Relaxed structures from a DFT study of an O vacancy near the interface of orthorhombic HfO2(100) on amorphous SiO2

They can include metastable forms and reference structures, such as a clean host or a free molecule. Learned potentials proposed many of the starting structures, and made any amorphous part.

A reaction's end (HHf50O173Si37, charge +1), relaxed in HSE06:
261
Lattice="11.2608 0 0 0.0512 11.2991 0 0 0 25.829" pbc="T T T"
O 9.639 7.982 0.015
O 2.874 6.017 0.147
O 11.147 10.242 0.051
O 6.7 1.099 0.163
O 4.935 7.653 0.224
O 9.267 1.928 0.286
O 0.349 6.792 0.317
O 7.233 8.858 0.269
O 4.824 4.126 0.444
O 2.44 10.932 0.374
Hf 2.315 1.856 0.938
Hf 9.105 4.13 0.95
Hf 1.105 4.995 0.958
Hf 3.529 9.282 1.061
Hf 11.238 8.585 1.198
Hf 5.942 2.839 1.339
Hf 4.608 5.877 1.285
Hf 6.781 10.681 1.252
Hf 10.388 0.618 1.443
Hf 8.19 7.374 1.395
H 4.191 1.676 1.763
O 10.892 3.707 1.843
O 8.715 10.748 1.764
O 6.551 6.168 1.863
O 1.843 8.462 1.906
O 0.904 1.098 2.442
O 7.68 3.333 2.414
O 2.048 3.363 2.42
O 5.316 10.078 2.43
O 3.194 5.572 2.644
O 8.858 5.593 2.566
O 4.14 7.892 2.637
O 9.875 7.911 2.555
O 6.316 1.107 2.693
O 10.963 10.202 2.675
O 0.716 6.13 2.931
O 5.289 3.991 3.014
O 7.47 8.622 2.978
O 3.016 10.783 2.978
O 9.745 1.642 3.109
Hf 0.254 2.844 3.617
Hf 7.034 5.099 3.644
Hf 2.413 7.304 3.62
Hf 4.599 0.468 3.703
Hf 9.221 9.653 3.72
Hf 7.896 1.806 4.018
Hf 3.428 4.068 4.012
Hf 10.263 6.281 4.016
Hf 5.638 8.538 3.963
Hf 1.252 10.843 3.968
O 3.505 1.983 4.419
O 10.301 4.227 4.514
O 5.796 6.495 4.465
O 1.258 8.774 4.499
O 8.015 11.058 4.486
O 0.51 1.283 5.007
O 7.261 3.551 5.04
O 9.527 8.074 5.046
O 5.04 10.301 5.035
O 2.738 5.808 5.104
O 1.673 3.535 5.196
O 8.431 5.802 5.191
O 3.925 8.049 5.238
O 10.658 10.344 5.241
O 6.143 1.28 5.312
O 9.111 2.015 5.732
O 4.653 4.252 5.711
O 0.181 6.522 5.707
O 6.924 8.791 5.668
O 2.486 11.062 5.678
Hf 2.289 1.799 6.264
Hf 9.06 4.067 6.283
Hf 4.545 6.322 6.276
Hf 0.063 8.605 6.258
Hf 6.826 10.843 6.292
Hf 10.316 0.634 6.606
Hf 1.351 5.114 6.649
Hf 8.08 7.395 6.592
Hf 3.619 9.633 6.621
Hf 5.823 2.869 6.66
O 10.891 3.955 7.148
O 6.393 6.205 7.099
O 1.902 8.527 7.126
O 8.642 10.785 7.146
O 4.106 1.733 7.168
O 0.834 1.133 7.568
O 9.861 7.928 7.624
O 5.385 10.197 7.638
O 7.602 3.423 7.694
O 3.136 5.641 7.672
O 8.741 5.662 7.809
O 4.253 7.94 7.836
O 10.991 10.179 7.795
O 6.492 1.15 7.94
O 1.979 3.378 7.899
O 0.761 6.234 8.329
O 7.495 8.534 8.311
O 9.737 1.74 8.398
O 5.232 3.936 8.407
O 3.061 10.778 8.352
Hf 4.72 0.635 8.94
Hf 0.182 2.871 8.927
Hf 6.918 5.191 8.894
Hf 2.492 7.394 8.868
Hf 9.19 9.695 8.864
Hf 1.216 10.777 9.141
Hf 10.167 6.39 9.17
Hf 7.898 1.91 9.334
Hf 3.408 4.013 9.34
Hf 5.677 8.664 9.283
O 1.201 8.727 9.638
O 5.675 6.57 9.667
O 10.272 4.325 9.804
O 8.234 11.211 9.926
O 3.511 1.946 9.963
O 0.624 1.218 10.082
O 2.718 5.809 10.233
O 9.558 8.133 10.209
O 5.134 10.429 10.226
O 10.663 10.337 10.332
O 7.272 3.696 10.38
O 8.378 5.945 10.368
O 3.869 8.16 10.502
O 6.155 1.446 10.587
O 1.597 3.526 10.592
O 6.971 8.917 10.934
O 4.633 4.286 11.028
O 11.26 6.536 10.994
O 9.108 2.194 11.122
O 2.25 10.811 11.093
Hf 4.44 6.377 11.419
Hf 0.121 8.629 11.42
Hf 2.161 1.544 11.492
Hf 9.004 4.255 11.473
Hf 6.702 10.922 11.644
Hf 9.951 0.406 11.658
Hf 1.228 5.251 11.837
Hf 8.202 7.531 11.822
Hf 5.888 3.038 12.09
O 6.358 6.337 12.132
O 1.817 8.203 12.265
Hf 3.336 9.467 12.291
O 10.815 3.973 12.486
O 0.285 1.476 12.586
O 8.433 11.043 12.551
O 3.008 5.786 12.805
O 3.465 0.992 12.925
O 9.867 8.155 12.858
O 10.96 10.281 12.903
O 8.758 5.783 12.952
O 5.167 10.351 13.047
O 6.077 1.256 13.092
O 4.603 7.716 13.132
O 1.896 3.268 13.232
O 7.457 3.789 13.189
Si 0.283 2.864 13.392
Si 6.083 7.201 13.546
O 7.27 8.242 13.515
O 4.532 3.404 13.555
Si 4.78 0.505 13.751
O 0.805 5.828 13.751
Si 10.316 9.251 13.995
Si 7.802 5.136 14.117
O 2.718 9.837 14.153
Si 2.282 6.103 14.298
Si 3.161 3.492 14.359
O 6.464 5.982 14.585
O 10.998 2.675 14.846
O 0.327 8.695 14.802
O 2.891 4.867 15.149
O 9.19 9.593 15.1
O 2.554 7.417 15.165
Si 1.895 8.901 15.16
O 4.753 0.669 15.375
O 2.848 2.33 15.443
O 8.688 4.977 15.449
O 0.386 0.296 15.96
Si 11.03 1.762 16.179
Si 4.087 1.817 16.341
O 9.491 7.346 16.414
O 5.028 3.144 16.507
O 9.479 1.565 16.579
Si 9.199 8.935 16.597
Si 9.389 5.764 16.693
O 1.818 9.511 16.675
O 10.784 5.015 17.031
Si 0.587 10.456 17.127
O 0.555 2.631 17.289
O 7.464 3.072 17.279
O 7.778 9.146 17.394
O 10.441 9.657 17.369
Si 6.007 3.579 17.717
Si 8.662 2.171 17.828
O 3.66 1.388 17.85
Si 11.05 3.809 18.093
O 6.064 5.151 18.123
O 8.599 5.562 18.07
O 0.916 11.284 18.481
O 8.034 0.956 18.669
O 9.697 3.099 18.669
Si 7.073 8.906 18.86
O 5.534 2.748 19.018
Si 7.31 5.803 18.969
O 5.461 9.059 19.151
Si 4.232 1.847 19.315
O 0.673 4.313 19.32
O 7.291 7.372 19.258
O 1.292 6.88 19.671
O 7.799 9.926 19.882
Si 0.347 10.926 19.948
Si 8.435 0.079 19.955
O 10.063 11.255 20.049
O 4.683 0.538 20.119
O 0.555 9.349 20.066
O 3.287 2.657 20.375
O 7.454 5.067 20.394
Si 1.159 5.418 20.354
O 3.089 8.715 20.387
Si 1.558 8.215 20.548
Si 4.694 8.781 20.57
O 2.612 5.078 20.939
O 1.018 0.454 21.12
O 5.074 4.361 21.189
O 7.984 0.882 21.257
O 5.195 7.432 21.318
Si 3.57 3.895 21.414
O 0.168 5.518 21.638
Si 4.689 0.173 21.696
Si 6.577 4.624 21.667
O 5.078 9.908 21.676
O 1.086 7.924 22.077
O 7.222 3.269 22.242
O 3.277 0.41 22.391
Si 7.232 1.676 22.399
Si 1.707 0.65 22.546
O 5.742 1.075 22.522
O 6.491 5.77 22.815
Si 0.45 6.614 22.798
Si 5.464 7.022 22.859
O 3.405 3.655 23.021
O 1.438 2.114 23.182
O 4.084 6.702 23.626
O 10.357 6.77 23.662
O 6.169 8.219 23.726
O 1.218 10.877 23.652
O 8.071 1.418 23.769
O 1.606 6.205 23.839
Si 2.558 2.844 24.135
Si 2.816 6.953 24.624
O 3.365 1.772 25.029
O 2.649 8.476 25.148
Si 10.152 6.446 25.245
Si 5.865 8.68 25.22
Si 1.131 11.063 25.231
Si 7.896 1.933 25.253
O 1.865 3.563 25.488
O 10.655 4.805 25.518
O 7.401 3.431 25.635
O 5.195 10.104 25.623
O 0.584 1.243 25.756
O 8.611 5.886 25.795

A reaction's end (HHf50O173Si37, charge +1), relaxed in HSE06:
261
Lattice="11.2608 0 0 0.0512 11.2991 0 0 0 25.829" pbc="T T T"
O 9.662 7.975 0.01
O 6.689 1.11 0.134
O 2.883 6.009 0.139
O 11.178 10.24 0.065
O 4.94 7.669 0.228
O 9.278 1.913 0.282
O 0.371 6.782 0.323
O 7.239 8.867 0.267
O 2.506 10.953 0.327
O 4.849 4.149 0.418
Hf 9.101 4.12 0.962
Hf 1.124 4.997 1.008
Hf 2.374 1.821 1.114
Hf 3.552 9.286 1.08
Hf 11.25 8.576 1.204
Hf 6.78 10.711 1.241
Hf 4.617 5.879 1.292
Hf 10.398 0.62 1.441
Hf 5.87 2.82 1.369
Hf 8.197 7.383 1.391
O 8.725 10.749 1.745
O 10.898 3.694 1.855
O 6.561 6.188 1.86
O 1.859 8.454 1.894
O 7.682 3.323 2.429
O 5.304 10.044 2.381
O 0.931 1.088 2.458
O 2.027 3.341 2.463
O 3.155 5.538 2.609
O 8.863 5.595 2.568
O 4.145 7.857 2.639
O 9.882 7.909 2.555
O 6.381 1.064 2.701
O 10.967 10.202 2.674
O 0.708 6.116 2.916
O 5.293 4.031 3.011
O 7.481 8.628 2.981
O 2.995 10.736 2.969
O 9.761 1.629 3.112
Hf 4.573 0.511 3.598
Hf 0.226 2.842 3.648
Hf 7.046 5.105 3.639
Hf 2.418 7.289 3.618
Hf 9.222 9.657 3.717
Hf 7.896 1.816 4.02
Hf 3.435 4.044 4.007
Hf 10.256 6.29 4.021
Hf 5.638 8.55 3.958
Hf 1.247 10.821 3.989
O 3.492 1.963 4.447
O 10.297 4.235 4.521
O 5.802 6.498 4.467
O 1.248 8.75 4.489
O 8.044 11.063 4.501
O 0.504 1.274 5.015
O 7.263 3.566 5.048
O 9.528 8.076 5.046
O 5.04 10.313 4.997
O 2.746 5.794 5.086
O 1.67 3.528 5.208
O 8.438 5.81 5.193
O 3.92 8.046 5.229
O 10.669 10.335 5.246
O 6.16 1.299 5.305
O 9.124 2.026 5.735
O 4.652 4.244 5.707
O 0.187 6.517 5.703
O 6.921 8.795 5.664
O 2.463 11.044 5.692
Hf 2.287 1.789 6.272
Hf 9.056 4.073 6.292
Hf 4.55 6.318 6.264
Hf 0.065 8.597 6.263
Hf 6.815 10.853 6.266
Hf 10.307 0.629 6.607
Hf 1.353 5.108 6.647
Hf 8.074 7.4 6.59
Hf 3.632 9.634 6.602
Hf 5.826 2.867 6.659
O 6.393 6.202 7.098
O 1.907 8.525 7.12
O 8.631 10.785 7.149
O 4.105 1.735 7.173
O 10.89 3.959 7.154
O 0.824 1.129 7.574
O 9.858 7.926 7.621
O 5.386 10.201 7.627
O 7.602 3.423 7.7
O 3.135 5.641 7.663
O 8.737 5.663 7.81
O 4.257 7.94 7.829
O 10.986 10.173 7.798
O 6.489 1.153 7.942
O 1.976 3.375 7.905
O 0.76 6.238 8.325
O 7.493 8.527 8.314
O 3.062 10.778 8.349
O 9.733 1.738 8.403
O 5.231 3.94 8.409
Hf 4.717 0.633 8.935
Hf 0.178 2.868 8.928
Hf 6.914 5.192 8.894
Hf 2.494 7.395 8.858
Hf 9.184 9.696 8.861
Hf 1.216 10.774 9.136
Hf 10.166 6.389 9.167
Hf 7.893 1.91 9.334
Hf 3.408 4.011 9.338
Hf 5.674 8.664 9.277
O 1.203 8.725 9.636
O 5.671 6.571 9.667
O 10.269 4.325 9.805
O 8.235 11.211 9.932
O 3.512 1.946 9.966
O 0.625 1.214 10.082
O 2.718 5.808 10.229
O 9.557 8.132 10.207
O 5.138 10.428 10.221
O 10.661 10.335 10.331
O 7.268 3.696 10.383
O 8.375 5.945 10.369
O 3.866 8.162 10.502
O 6.154 1.444 10.591
O 1.594 3.525 10.594
O 6.969 8.916 10.934
O 4.629 4.285 11.032
O 11.259 6.536 10.992
O 9.106 2.195 11.124
O 2.251 10.808 11.093
Hf 4.437 6.377 11.416
Hf 0.119 8.629 11.414
Hf 2.159 1.541 11.489
Hf 9.001 4.255 11.47
Hf 6.7 10.919 11.642
Hf 9.945 0.404 11.653
Hf 1.227 5.251 11.832
Hf 8.199 7.53 11.818
Hf 5.885 3.034 12.087
O 6.355 6.337 12.132
O 1.81 8.202 12.27
Hf 3.331 9.463 12.29
O 10.813 3.975 12.483
O 0.281 1.475 12.585
O 8.431 11.041 12.554
O 3.004 5.787 12.805
O 3.459 0.992 12.929
O 9.865 8.154 12.857
O 10.958 10.281 12.901
O 8.755 5.782 12.952
O 5.16 10.349 13.044
O 6.072 1.254 13.096
O 4.599 7.715 13.133
O 1.893 3.267 13.232
O 7.452 3.787 13.19
Si 0.281 2.865 13.386
Si 6.08 7.201 13.544
O 7.267 8.241 13.516
O 4.531 3.402 13.559
Si 4.774 0.502 13.749
O 0.801 5.827 13.75
Si 10.312 9.252 13.99
Si 7.795 5.134 14.112
O 2.715 9.836 14.158
Si 2.277 6.102 14.296
Si 3.158 3.493 14.357
O 6.46 5.982 14.586
O 10.997 2.678 14.842
O 0.318 8.701 14.809
O 2.887 4.867 15.149
O 9.184 9.594 15.097
O 2.543 7.415 15.17
Si 1.888 8.9 15.162
O 4.745 0.66 15.376
O 2.843 2.332 15.445
O 8.679 4.971 15.448
O 0.383 0.294 15.955
Si 11.033 1.764 16.169
Si 4.079 1.808 16.338
O 9.484 7.345 16.412
O 5.028 3.128 16.515
O 9.484 1.566 16.576
Si 9.191 8.933 16.589
Si 9.383 5.761 16.684
O 1.807 9.511 16.682
O 10.78 5.015 17.024
Si 0.572 10.455 17.122
O 0.559 2.632 17.281
O 7.463 3.051 17.298
O 7.768 9.141 17.388
O 10.425 9.66 17.372
Si 6.006 3.559 17.724
Si 8.675 2.161 17.832
O 3.647 1.38 17.851
Si 11.053 3.81 18.082
O 6.059 5.131 18.128
O 8.596 5.557 18.064
O 0.884 11.294 18.479
O 8.073 0.933 18.675
O 9.707 3.096 18.67
Si 7.079 8.9 18.859
O 5.527 2.728 19.026
Si 7.306 5.792 18.962
O 7.269 7.36 19.248
O 5.473 9.084 19.171
Si 4.21 1.85 19.312
O 0.679 4.319 19.306
O 1.266 6.899 19.654
O 7.844 9.897 19.878
Si 8.449 0.063 19.971
Si 0.352 10.936 19.955
O 4.632 0.546 20.147
O 0.556 9.361 20.075
O 10.078 11.284 20.139
Si 1.157 5.435 20.331
O 3.265 2.676 20.363
O 7.459 5.059 20.389
O 3.089 8.711 20.386
Si 1.555 8.219 20.546
Si 4.694 8.784 20.578
O 2.631 5.121 20.889
O 1.085 0.453 21.105
O 5.077 4.356 21.187
O 7.92 0.849 21.255
O 5.203 7.438 21.323
Si 3.562 3.927 21.377
O 0.188 5.507 21.633
Si 4.681 0.178 21.714
Si 6.583 4.62 21.662
O 5.052 9.914 21.694
O 1.087 7.919 22.073
O 7.215 3.257 22.232
Si 7.228 1.668 22.413
O 3.297 0.445 22.486
Si 1.701 0.645 22.557
O 5.725 1.077 22.565
O 6.498 5.764 22.808
Si 0.463 6.603 22.799
Si 5.475 7.02 22.863
O 3.357 3.692 22.988
O 1.421 2.109 23.204
O 4.097 6.698 23.627
O 10.375 6.746 23.667
O 6.187 8.211 23.725
O 1.216 10.882 23.66
O 8.081 1.42 23.768
O 1.629 6.192 23.826
Si 2.518 2.903 24.106
H 3.937 1.073 24.488
Si 2.826 6.955 24.627
O 3.481 1.801 24.924
O 2.657 8.478 25.138
Si 5.875 8.686 25.216
Si 1.15 11.071 25.25
Si 7.901 1.946 25.257
Si 10.18 6.428 25.257
O 1.986 3.495 25.542
O 10.691 4.788 25.535
O 7.426 3.442 25.626
O 5.202 10.12 25.573
O 0.64 1.246 25.778
O 8.64 5.879 25.804
